DFT results

tetragonal PbTiO3(100) grown on XeF3(010)
functional: r2SCAN+rVV10 with HSE06 band edges
valence band lineup (PbTiO3 measured from XeF3): 2.41 eV
conduction band lineup (PbTiO3 measured from XeF3): 1.03 eV